Simulation summary

crystal & functional & remark & ΔE$_{elec}$ of reaction [eV] & reaction Gibbs energy at 200 °C with all gaseous species at partial pressures of 1 bar [eV] & reaction Gibbs energy at 300 °C with all gaseous species at partial pressures of 1 bar [eV] & reaction Gibbs energy at 400 °C with all gaseous species at partial pressures of 1 bar [eV] \\
\hline
reaction Mo((CH3)3CN)2(N(CH3)2)2(g) + NH3(g) → Mo(s) + 5 HCN(g) + 7 CH4(g) & optB88-vdW//rev-vdW-DF2 & this method missed its lab check, putting depositions too far uphill & 5.36 & -2.61 & -4.08 & -5.53 \\